| formula | case | method | remark | change in ionization potential relative to the bare film (from the bulk VBM, averaged over both surfaces) [eV] |
|---|---|---|---|---|
| a free-standing (101) film of 5 cation layers cut from tetragonal (P42/nmc) Hf0.5Zr0.5O2 | indexed on a 3.6 × 3.6 × 5.2 Å cell, Hf and Zr in alternate planes, with 3 H2O taken up on each face per 45 Å² cell | one-shot HSE06 on r2SCAN+rVV10 orbitals and geometries | not checked against measurements; it may have no barrier to the lower form; sensitive to the arrangement of H; only metastable | -1.28 |
| unsupported 6-cation-layer (010) slab cleaved from ferroelectric o-HfO2 (Pca21) | polar axis [001], H2O-covered surfaces (1 H2O/26 Å² each) | one-shot HSE06 on r2SCAN+rVV10 orbitals and geometries | not checked against measurements; sensitive to the arrangement of H | -0.89 |
| a free-standing (111) film of 3 cation layers cut from polar orthorhombic (Pca21) ZrO2 | polar axis c, with 4 H2O taken up on each face per 46 Å² cell | one-shot HSE06 on r2SCAN+rVV10 orbitals and geometries | not checked against measurements; some molecules are loosely bound and turn easily; sensitive to the arrangement of H | -1.46 |